Calculated properties

C on Si's site near the interface of nitrided SiO2 on the polar faces of 4H-SiC, 1.9 Å into the amorphous SiO2 from interface 2, the C face, (000-1), of 4H-SiC against nitrided SiO2, at a site bonded to 4 O | HSE06 (remark: one site in one model; its rebonding leaves an atom further out short of a bond; involves a charge that breaks a bond of the interface's own; this method missed its lab check) | isotropic C-13 hyperfine coupling of the atom with the most spin (charge state -1) 114.3 MHz